CO(ads) on Ni2Al3(10-11) with Al termination was studied in rev-vdW-DF2, where its ΔZPE of adsorption equals 0.04 eV, its net atoms-in-molecules (AIM) charge of the adsorbate equals -2.94 e, its work function change upon adsorption at one adsorbate per 1.21 nm² equals 0.21 eV and its highest harmonic wavenumber of the adsorbate equals 886 cm-1.